Formula & Case & Functional & Remark & Result \\
\hline
a-HfO2 with a surface OH coverage of 6.7 per nm² & ethanethiol adsorbed, 1.19 nm² surface unit cell & transition-state theory on HSE06-D3(BJ)//r2SCAN+rVV10 & not checked against measurements; one patch of a glass that a learned potential made & molecular desorption activation energy from the local Arrhenius slope at 250 °C 0.95 eV; decadic logarithm of the molecular desorption rate constant in s⁻¹ at 150 °C 5.5; decadic logarithm of the molecular desorption rate constant in s⁻¹ at 250 °C 7.7; decadic logarithm of the molecular desorption rate constant in s⁻¹ at 350 °C 9.2; decadic logarithm of the molecular desorption rate constant in s⁻¹ at 450 °C 10.2 \\
Ru(0001) (clean surface) & bis(ethylcyclopentadienyl)ruthenium adsorbed on a full inhibitor layer of iodoethane (bound by EtI → C2H4* + I* + ½ H2; 2.5 per nm²), less one molecule per cell,, 1.57 nm² surface unit cell & transition-state theory on rev-vdW-DF2//r2SCAN+rVV10 & not checked against measurements; with estimated vibrations & molecular desorption activation energy from the local Arrhenius slope at 250 °C 1.24 eV; decadic logarithm of the molecular desorption rate constant in s⁻¹ at 150 °C 3.7; decadic logarithm of the molecular desorption rate constant in s⁻¹ at 250 °C 6.5; decadic logarithm of the molecular desorption rate constant in s⁻¹ at 350 °C 8.4 \\
amorphous SiO2 with 4.1 OH per nm² & tris(acetylacetonato)ruthenium adsorbed on a full inhibitor layer of bis(dimethylamino)dimethylsilane (bound by SiMe2(NMe2)2 + H* → SiC4H12N* + C2H7N; 2.1 per nm²), 1.45 nm² cell & transition-state theory on r2SCAN+rVV10 & not checked against measurements; crowded by its periodic images; one patch of a glass that a learned potential made; the slab has a lower form; with estimated vibrations & molecular desorption activation energy from the local Arrhenius slope at 250 °C 0.79 eV; log10 of the desorption prefactor of the molecularly adsorbed species in s⁻¹ at 250 °C 19.3; decadic logarithm of the molecular desorption rate constant in s⁻¹ at 150 °C 9.9; decadic logarithm of the molecular desorption rate constant in s⁻¹ at 250 °C 11.7; decadic logarithm of the molecular desorption rate constant in s⁻¹ at 350 °C 12.9 \\
bare TiN(100) & MoF6 adsorbed on a full inhibitor layer of butanal (bound by butanal → C4H7O* + ½ H2; 5.6 per nm²), less one molecule per cell,, 1.78 nm² cell & transition-state theory on rev-vdW-DF2//r2SCAN+rVV10 & not checked against measurements; with estimated vibrations & molecular desorption activation energy from the local Arrhenius slope at 400 °C 2.68 eV; decadic logarithm of the molecular desorption rate constant in s⁻¹ at 250 °C -8.1; decadic logarithm of the molecular desorption rate constant in s⁻¹ at 400 °C -2.3; decadic logarithm of the molecular desorption rate constant in s⁻¹ at 550 °C 1.4 \\
a-Si3N4 slab terminated by NH2 (4.3 nm⁻²) and NH (4.3 nm⁻²) & (benzene)(1,3-cyclohexadiene)ruthenium adsorbed, 1.16 nm² surface unit cell & transition-state theory on optB88-vdW//r2SCAN+rVV10 & not checked against measurements; one patch of a glass that a learned potential made; the slab has a lower form & molecular desorption activation energy from the local Arrhenius slope at 250 °C 0.93 eV; decadic logarithm of the molecular desorption rate constant in s⁻¹ at 150 °C 6.9; decadic logarithm of the molecular desorption rate constant in s⁻¹ at 250 °C 9.0; decadic logarithm of the molecular desorption rate constant in s⁻¹ at 350 °C 10.5; decadic logarithm of the molecular desorption rate constant in s⁻¹ at 450 °C 11.5 \\
W(110) (clean surface) & tricarbonyl(cycloheptatriene)molybdenum adsorbed on a full inhibitor layer of (dimethylamino)trimethylsilane (bound by SiMe3(NMe2) → SiC5H14N* + ½ H2; 2.0 per nm²), less one molecule per cell,, 1.48 nm² surface unit cell & transition-state theory on r2SCAN+rVV10 & not checked against measurements; the adsorbed molecule has taken so much charge that it has all but reacted; with estimated vibrations & molecular desorption activation energy from the local Arrhenius slope at 250 °C 6.14 eV; log10 of the desorption prefactor of the molecularly adsorbed species in s⁻¹ at 250 °C 21.6; decadic logarithm of the molecular desorption rate constant in s⁻¹ at 150 °C -51.6; decadic logarithm of the molecular desorption rate constant in s⁻¹ at 250 °C -37.6; decadic logarithm of the molecular desorption rate constant in s⁻¹ at 350 °C -28.1 \\
Mo(110) (clean surface) & MoOCl4 adsorbed on a full inhibitor layer of aniline (bound by aniline → C6H6N* + ½ H2; 2.6 per nm²), 1.54 nm² surface unit cell & transition-state theory on r2SCAN+rVV10 & not checked against measurements; each molecule is taken to wait as the bound ion; the adsorbed precursor is ionized, so this holds only at about one per cell; with estimated vibrations & molecular desorption activation energy from the local Arrhenius slope at 400 °C 2.52 eV; log10 of the desorption prefactor of the molecularly adsorbed species in s⁻¹ at 400 °C 16.6; decadic logarithm of the molecular desorption rate constant in s⁻¹ at 250 °C -7.7; decadic logarithm of the molecular desorption rate constant in s⁻¹ at 400 °C -2.3; decadic logarithm of the molecular desorption rate constant in s⁻¹ at 550 °C 1.1 \\
amorphous Al2O3 with 7.2 OH per nm² & methylsilane adsorbed, 1.11 nm² cell & transition-state theory on HSE06-D3(BJ)//r2SCAN+rVV10 & not checked against measurements; includes a surface proton's move; one patch of a glass that a learned potential made; the slab has a lower form & molecular desorption activation energy from the local Arrhenius slope at 250 °C 0.51 eV; decadic logarithm of the molecular desorption rate constant in s⁻¹ at 150 °C 9.6; decadic logarithm of the molecular desorption rate constant in s⁻¹ at 250 °C 10.8; decadic logarithm of the molecular desorption rate constant in s⁻¹ at 350 °C 11.5; decadic logarithm of the molecular desorption rate constant in s⁻¹ at 450 °C 12.1 \\